Calculated properties

hcp Ru (11-21)[1-100] symmetric tilt grain boundary containing Nb, 1 solute atom per 0.84 nm² | r2SCAN meta-GGA (remark: not checked against measurements; the host has moments that may be an artifact) | free-surface segregation energy from a substitutional site in bulk Ru (negative if bound) (solute at its most stable site on either fracture surface): -0.73 eV
single interstitial Si atom in a-TaN, largest-void insertion with ionic relaxation, mean of the per-site values | RPBE on r²SCAN geometries (remark: the same calculation in r2SCAN missed its lab check; a learned potential made the glass; the glass settled further at some sites; a lower path may be missing; an estimate, as the glass settled further at some sites; single hops understate the barrier to diffusion) | solution energy at the easiest hop's saddle (against bulk Si): 2.23 eV
m-HfO2, complex of a F dopant on an O site and a La dopant on a Hf site (F_O–La_Hf), charge -1, spin 1/2, on the O site with 3 Hf at a mean 2.08 Å, about C1 symmetry, nucleus: La with 6 O at 2.22 to 2.43 Å and 1 F at 2.34 Å, part of the defect, 4.23 Å from the atom with the most spin | r²SCAN on HSE06 geometries (remark: hardly checked against measurements for such a metal; this charge is never the stable one; the isotropic part lacks core polarization) | isotropic ¹³⁹La hyperfine coupling a: -0.40 MHz | axial ¹³⁹La hyperfine coupling b (A∥ = a + 2b): 0.20 MHz
α-cristobalite SiO2(101) with 4.9 single silanols per nm², Zr atom (in a molecule with no bond to the surface; bonded to 3 N and 5 C) of intact adsorbed ZrCp(NMe2)3, coverage 0.61 per nm² | HSE06 ΔSCF on r²SCAN+rVV10 geometries (remark: not checked against measurements; at best metastable, as a reacted form is lower; less sure for a transition metal in a compound) | core-level Zr 3d5/2 binding-energy shift (relative to Zr bonded to 3 N and 5 C in gaseous ZrCp(NMe2)3): 0.73 eV
GaAs in F-43m, interstitial Ni at the Ga core of the 90° Shockley partial, Burgers vector 1/6⟨112⟩, line along ⟨110⟩, glide plane (111), core structure: glide set, with the double-period reconstruction, one defect per 16.0 Å of line | HSE06 on r²SCAN geometries (remark: the same calculation in r2SCAN missed its lab check in Si) | binding energy to the dislocation (positive if they attract, charge 0): 0.56 eV
SiMe3Cl adsorbed on bare WC(0001), ending in W, coverage 1.14 per nm², intact | rev-vdW-DF2 (remark: the same calculation in r2SCAN+rVV10 missed its lab check; at best metastable, as a reacted form is lower in r2SCAN+rVV10) | adsorption energy (negative if bound): -0.68 eV
HCOOH* dissociation to CHOH* + O* on F/Rh(111) with 9.9 F atoms/nm², 1.01 nm² surface supercell | RPBE//rev-vdW-DF2 (remark: the barrier may be too high, as the path starts above the reactants' lowest state; only an estimate, as no saddle converged; the clean surface's value is doubtful) | energy of the transition state less that on the clean surface, both relative to the gas: 1.29 eV
otherwise clean GaN(10-10) surface, reaction SiH3* → SiH2* + H* (decomposition of an adsorbed fragment; the group's H moves to a surface Ga atom that is three or more bonds from its site, and its Si atom bonds to a surface N atom that is two bonds from its site) at two bonded surface atoms (Ga-H and N-SiH3), surface cell area 1.32 nm² | RPBE//r²SCAN+rVV10 (remark: not checked against measurements) | reaction energy: 0.59 eV | reaction energy (to the product, at the best site found): -0.56 eV
the reaction Si3H8* → SiH3SiH2SiH2* + H* on Si-terminated CoSi2(111) precovered with 3.4 acac per nm², 1.49 nm² cell, acac: acetylacetonate | rev-vdW-DF2 (remark: this method missed its lab check on clean surfaces' barriers; the layer has a lower arrangement that the search missed; the clean surface's cell may differ in width; the clean surface's value is doubtful; it binds differently on the clean surface) | energy of the transition state less that on the clean surface, both relative to the gas: 1.23 eV
In-doped polar orthorhombic HfO2 (Pca2₁) with In on 6.25% of cation sites and charge-compensating vacancies on 1.56% of O sites, (001)-oriented film at +2% epitaxial strain, biaxial, one Hf30In2O63 special quasirandom structure, uniform switching through the Pbcm phase, oxygen ions passing through the cation planes | r²SCAN+rVV10 (remark: not checked against measurements) | switching barrier: 182.2 meV per formula unit | energy of the reversed state relative to the start, with the dopants left in place: 12.6 meV per formula unit | spontaneous polarization (half the charge switched along c): 70.4 μC/cm²
amorphous indium gallium zinc oxide with an atomic ratio of In:Ga:Zn = 1:1:2, In atom (bonded to 6 O at 2.07 to 2.27 Å), no defects, quench #8 | r²SCAN with semicore states (remark: such values missed their lab check, which had only other elements; a learned potential made the glass) | quadrupole coupling C_Q of ¹¹⁵In: 169 MHz
2H-Se2W, complex of an O dopant on a Se site and a Ta dopant on a W site (O_Se–Ta_W), 2H polytype, at the measured lattice, charge -1, Cs symmetry, local vibrational mode: the 3rd highest of 4 | DFT (PBEsol) | harmonic wavenumber: 478 cm-1
Co_Ir at the IrAl(110)/α-quartz SiO2(0001) coincidence interface with O-terminated SiO2, one impurity atom per 1.27 nm², near-coincidence match of 10:6 surface cells, in-plane rotation 0°, misfit accommodated by straining SiO2 1.4% and -0.6% | r2SCAN meta-GGA (remark: not checked against measurements; an idealized interface, with no sites tried inside the SiO2; the partner has distorted; the host has moments that may be an artifact; the conductor would break within itself first; the fracture surfaces are metastable; the bare oxygen-rich face may have a lower form) | free-surface segregation energy from a substitutional site in bulk IrAl (negative if bound) (solute on the IrAl fracture surface): -0.88 eV
amorphous GaZnO_x (Ga/Zn = 1/2), O atom (bonded to 1 Ga and 3 Zn; 3.59 Å from the defect) at interstitial H (charge +1; as a hydroxyl; nearest metals Zn at 2.5 Å, Ga at 2.5 Å, Zn at 2.6 Å, Zn at 2.9 Å and Zn at 3.1 Å) | LAK on r²SCAN geometries (remark: such values missed their lab check; a learned potential made the glass; the sign means little, as η is near 1) | quadrupole coupling C_Q of ¹⁷O: 2.74 MHz
Si–F bond scission via acid hydrolysis with H3O⁺(aq) in the post-halogen-etch silicon model cluster Si(SiH3)3–F, 2 additional explicit water molecules, 1 M etchant, direct pathway without adduct formation | ωB97M-V/C-PCM//B3LYP-D4 (remark: this method missed its lab check; the change with temperature is unreliable; probably too high, as the hydronium must stay beside the bond) | log10 of the Eyring rate per bond in s⁻¹ (80 °C, 1 mol/L of etchant): -0.7 | log10 of the Eyring rate per bond in s⁻¹ (160 °C, 1 mol/L of etchant): 0.3
monoclinic O2Zr, Os dopant on a Zr site (Os_Zr), charge -3, spin 1/2, about C1 symmetry, nucleus: O with 1 Os at 2.08 Å and 3 Zr at 2.11 to 2.23 Å, 2.08 Å from the atom with the most spin | HSE06 hybrid DFT (remark: this charge is never the stable one) | principal ¹⁷O hyperfine value (smallest in size): 1.45 MHz | principal ¹⁷O hyperfine value (middle in size): 5.01 MHz | principal ¹⁷O hyperfine value (largest in size): -5.84 MHz | core-polarization part of the isotropic ¹⁷O hyperfine coupling: 0.73 MHz
bare Mo(110) slab, Cl atom (in Cl2Nb; bonded to Nb, and to Mo of the surface; one of 2 alike) of reacted NbCl5 (split into Cl2Nb (on Mo) and 3 × Cl (on Mo)), θ = 0.89 nm⁻² | RPBE ΔSCF on r²SCAN+rVV10 geometries (remark: its lab check passed, but had no case like this; other products may be lower) | core-level Cl 2p3/2 binding energy (from the Fermi level, calibrated to one measured line): 199.02 eV
unsupported 6-cation-layer (100) slab cleaved from ferroelectric o-HfO2 (Pca21), c is the polar axis, 1×2 cell, bare, 2 Sc substituting Hf plus 1 missing O per 51 Å² cell, in the film's middle layers | r²SCAN+rVV10 (remark: not checked against measurements; the doped film is only metastable; includes a rearrangement of a face) | solution energy (taking up bixbyite Sc2O3 and giving off monoclinic HfO2): 0.655 eV per Sc | magnitude of the change on doping in the vacuum-level step: 0.27 eV
amorphous Ga-Zn oxide (Ga:Zn = 1:1), O atom (of a hydroxyl; neighbours Zn at 1.99 Å (which has 4 O), Zn at 2.01 Å (4 O), Zn at 2.04 Å (4 O); H at 1.028 Å; 1.03 Å from the defect) at interstitial H (charge -1; as a hydroxyl; nearest metals Zn at 2.2 Å, Zn at 2.3 Å, Zn at 2.4 Å, Zn at 2.5 Å and Zn at 2.8 Å) | HSE06 ΔSCF on r²SCAN geometries (remark: a learned potential made the glass; metals trap two of the electrons; includes a lasting rearrangement of the glass; without the cell's charged background, about 0.2 eV higher per unit of positive charge) | core-level O 1s binding-energy shift (relative to its element's mean in the defect-free film): 1.25 eV
4H-CSi, complex of a Be dopant on a Si site and a F dopant on a C site (Be_Si–F_C), 4H polytype, charge 0, spin 1/2, on the hexagonal site of Si and the quasi-cubic site of C, about C1 symmetry, nucleus: Si with 4 C at 1.84 to 1.91 Å, 3.12 Å from the atom with the most spin | PBEsol on HSE06 geometries (remark: this charge is never the stable one; the isotropic part lacks core polarization) | isotropic ²⁹Si hyperfine coupling a: -78.3 MHz | axial ²⁹Si hyperfine coupling b (A∥ = a + 2b): -1.22 MHz
amorphous indium gallium zinc oxide with an atomic ratio of In:Ga:Zn = 3:2:1, O atom (bonded to 3 In and 1 Ga; 3.13 Å from the defect) at interstitial H (charge -1; as H on metal; nearest metals In at 1.8 Å, Ga at 2.0 Å, Zn at 2.0 Å, Ga at 2.8 Å and Ga at 3.1 Å) | r2SCAN meta-GGA (remark: such values missed their lab check; a learned potential made the glass; usually not the lowest form at this charge) | quadrupole coupling C_Q of ¹⁷O: -1.64 MHz | field-gradient asymmetry η: 0.61
hydroxylated α-Al2O3(0001), with 15.3 bridging OH per nm², surface O atom (bonded to 2 Al, and to Al of the adsorbate; accepting an H bond from O; level with the adsorbate-free surface's top heavy atom) beside the adsorbed product of the step O-AlEt2* + O3 → O-AlEt(CH2CH2-OOOH)* (earlier: AlEt3 monomer binds at O-H and loses Et as C2H6), coverage 0.73 per nm² | r²SCAN ΔSCF on r²SCAN+rVV10 geometries (remark: its lab check passed, but had no case like this; the product may have lower forms) | core-level O 1s binding energy (from the vacuum level of the adsorbate-free surface, calibrated to one measured line): 533.80 eV | core-level O 1s binding-energy shift (relative to the substrate's own line): -0.44 eV | initial-state part of the O 1s shift (relative to the substrate's own line): -0.65 eV | final-state (screening) part of the O 1s shift (relative to the substrate's own line): 0.21 eV
splitting of SiH3CH3* into CH3* and SiH3* on the silicon-terminated (10-12) face of TaSi2 already carrying 17.7 adsorbed tantalum atoms per square nanometer, 1.53 nm² surface supercell | optB88-vdW//rev-vdW-DF2 (remark: the same calculation in rev-vdW-DF2 missed its lab check on clean surfaces' barriers; the layer has a lower arrangement that the search missed; the barrier may be too high, as the path starts above the reactants' lowest state) | energy of the transition state relative to the gas-phase reactant: -2.01 eV
monoclinic Ga2O3, Bi dopant on a Ga site (Bi_Ga), Ga site type: 6 × O at mean 2.00 Å, spin polarization 1 μB at q = +1 and 0 μB at q = 0 | DD-r²SCAN | mass-weighted displacement ΔQ between the charge states (+1/0): 1.87 amu^½ Å | largest displacement of an atom between the charge states (+1/0): 0.13 Å
the aqueous oxidation of the Si-C bond of Si(OH)2F-CH2SiH3 (a cluster model of SiC or SiCO) by peracetic acid, 3 further explicit waters, etchant at 1 mol/L, multistep oxidation | ωB97M-V/SMD//B3LYP-D4 (remark: this method missed its lab check; probably too high, as this functional overestimates saddles with a long O-O bond) | Gibbs energy of the second transition state relative to the separated reactants (C-O forms, Si-C breaks, O-O breaks and H transfer, 25 °C): 151.2 kJ/mol
amorphous Ta2O5 with a surface OH density of 4.7 nm⁻², O atom (in C8H20N2OTa; bonded to H and Ta) of the adsorbed product of the step O-Ta(NtBu)(NEt2)2* + H2O → O-Ta(NtBu)(NEt2)(OH)* + HNEt2 (earlier: Ta(NtBu)(NEt2)3 binds at O-H and loses NEt2 as HNEt2), θ = 0.79 nm⁻² | r²SCAN ΔSCF on r²SCAN+rVV10 geometries (remark: not checked against measurements; one small patch, and a learned potential made the glass; the surface is metastable, as it has a lower form; the product may have lower forms) | core-level O 1s binding-energy shift (relative to O bonded to 2 H in gaseous H2O): -2.95 eV | initial-state part of the O 1s shift (relative to O bonded to 2 H in gaseous H2O): 0.05 eV | final-state (screening) part of the O 1s shift (relative to O bonded to 2 H in gaseous H2O): -3.00 eV
amorphous GaZnO_x (Ga/Zn = 2/1), Zn atom (bonded to 4 O at 1.94 to 2.07 Å), no defects, quench #4 | r²SCAN with semicore states (remark: such values missed their lab check; a learned potential made the glass) | quadrupole coupling C_Q of ⁶⁷Zn: 26.0 MHz
polar Pca2₁ Hf0.5Zr0.5O2 with cation-site fractions of 6.25% Al and 6.25% Ta, Hf14Zr14Al2Ta2O64 SQS supercell, one configuration, matched to the polar phase's (001) plane at 0% biaxial strain, own lowest-energy orientation | r2SCAN meta-GGA (remark: not checked against measurements) | shortest edge of the pseudocubic cell: 5.010 Å | middle edge of the pseudocubic cell: 5.053 Å | longest edge of the pseudocubic cell: 5.274 Å
interstitial O near the interface of Al2O3 on cation-terminated In0.5Ga0.5As(001), 0.8 Å into the In0.5Ga0.5As from interface 2, the lower cation-terminated (001) face of In0.5Ga0.5As against Al2O3, bonded to 1 As + 1 In at charge 0, bonded to 1 Ga + 2 In at charge -2 | r2SCAN meta-GGA (remark: one site in one model; shallow levels aren't counted) | stable charge across the gap of In0.5Ga0.5As: 0.00 e
gaseous Ru(O2CH)2, name: bis(formato)ruthenium | G0W0@ωB97X-D3(BJ)//ωB97X-D3(BJ) (remark: not checked against measurements) | binding energy of occupied level 1 (counted from the highest, with levels of like energy grouped): 8.9 eV | binding energy of occupied level 2 (counted from the highest, with levels of like energy grouped): 9.1 eV | binding energy of occupied level 3 (counted from the highest, with levels of like energy grouped): 9.7 eV | binding energy of occupied level 4 (counted from the highest, with levels of like energy grouped): 9.8 eV | binding energy of occupied level 5 (counted from the highest, with levels of like energy grouped): 10.2 eV | binding energy of occupied level 6 (counted from the highest, with levels of like energy grouped): 11.6 eV
cubic Ge in Fd-3m, cleavage along the (100) plane | r2SCAN meta-GGA (remark: this method missed its lab check; leaves out plastic flow and lattice trapping) | Griffith mode-I fracture toughness (lowest over the crack front's directions): 0.52 MPa m^0.5 | Griffith mode-I fracture toughness (highest over the crack front's directions): 0.53 MPa m^0.5
W substituting for Ni at the Σ5 (210)[001] symmetric tilt grain boundary in CsCl-type NiAl, most stable site, one solute atom per 0.73 nm² | r2SCAN meta-GGA | shortest W-Ni distance from the solute: 2.42 Å | shortest W-Al distance from the solute: 2.55 Å | Bader charge of the W solute: -1.95 e | Voronoi volume of the W solute: 13.2 Å³